DFT results

With r2SCAN+rVV10 with HSE06 band edges, we obtain for an orthorhombic RuAs2 (010)/tetragonal AgInS2 (103) stack a valence-band offset (RuAs2 minus AgInS2) of -0.296 eV and a conduction-band offset (RuAs2 minus AgInS2) of -0.751 eV.

With r2SCAN+rVV10, we obtain for fcc Au (111)/InSe (0001) (P-6m2), coincidence cell 2 a shortest distance across the interface of 2.80 Å and an interface dipole (ID) of 0.584 eV.

Calculations on Fm-3m LiBr(100) on Pm-3m CsPbCl3(100), fit 3 with r2SCAN+rVV10 with HSE06 band edges yield a valence-band offset (LiBr minus CsPbCl3) of -1.26 eV and a conduction-band offset (LiBr minus CsPbCl3) of 3.33 eV.

With r2SCAN+rVV10, we obtain for hexagonal Co (0001)/tetragonal HfH2 (101) a work of interfacial separation of 3.28 J m-2, a shortest distance across the interface of 1.77 Å and a contact potential Vc of 1.30 eV.